SiC [Pbca] was studied in G₀W₀@r²SCAN, where its theoretical minimum direct band gap (G0W0+SOC) equals 4.27 eV and its theoretical minimum direct gap minus fundamental gap from G0W0 with spin-orbit coupling equals 0.40 eV.

LiI [P4/nmm] was studied in G₀W₀@r²SCAN (with r²SCAN's spin-orbit coupling added), where its theoretical minimum direct band gap (G0W0+SOC) equals 6.35 eV and its theoretical minimum direct gap minus fundamental gap from G0W0 with spin-orbit coupling equals 0.00 eV.